Simulation summary

Formula & Symmetry & Theory & Total magnetic moment per atom [μB per atom] \\
\hline
NaScTi15O32 & Pm & B3LYP & 0.00 \\
hexagonal PtS2 & P63mc & r²SCAN+rVV10 & 0.00 \\
wurtzite BeTe & - & r²SCAN & 0.00 \\
rhombohedral CuS2 & R3m & rev-vdW-DF2 & 0.00 \\
BiW3Se6 & P-6m2 & r²SCAN & 0.00 \\
YMg5Al9C10 & P1 & HSE06 & 0.00 \\
trigonal CaAs2O6 & P-31m & r²SCAN & 0.00 \\
rhombohedral Ta3Ti3N7 & R3 & r²SCAN & 0.00 \\